DFT results

Q: What does DD-PBE0 give for Si self-diffusion along the Σ5 (310)[001] symmetric tilt grain boundary in diamond-cubic Si (q = 0) (remark: not checked against measurements)?
A: The formation energy of the Si self-interstitial is 2.62 eV.